DFT results

| formula | symmetry | functional | remark | aggregate shear-wave velocity V$_S$ [km/s] | Debye temperature from elastic constants [K] | experiment |
|---|---|---|---|---|---|---|
| Ga2AlAs3 | I-4m2 | PBE | - | 2.974 | 341.7 | - |
| InGaAlN$_3$ | Cm | PBEsol | - | 3.923 | 564.5 | - |
| MnN | Fm$\bar{3}$m | PBEsol | not the ground state | 4.784 | 781.5 | - |
| wurtzite GaP | P6$_3$mc | PET-MAD-S 1.6 (machine-learned potential) | - | 3.493 | 423.2 | GaP (F-43m): transverse speed of sound = 3.75 km/s; GaP (sphalerite, F-43m): Debye temperature = 446 K |
| fcc Al | - | r²SCAN | - | 4.001 | 528.2 | transverse speed of sound = 3.04 km/s (approximate), Debye temperature = 420 K (approximate value) |
| Ge | Ia$\bar{3}$ | PET-OMAD-S (machine-learned potential) | - | 2.283 | 275.3 | Ge (Fd-3m): transverse speed of sound = 3.26 km/s, Debye temperature = 375 K (0 K, from elastic constants) |
| SnGeSi$_2$O$_8$ | Imm2 | PBEsol | - | 4.810 | 756.8 | - |
| R8 Si | R$\bar{3}$ | GFN1-xTB (tight binding) | - | 4.227 | 516.0 | Si (Fd-3m): transverse speed of sound = 5.34 km/s, Debye temperature = 647 K (calorimetric, low-temperature limit, T to 0 K) |
| NbVSi$_2$ | Pmmm | PBE | - | 3.659 | 498.8 | - |
| Al$_2$PAs | R3m | PBE+D3 | - | 3.831 | 453.1 | - |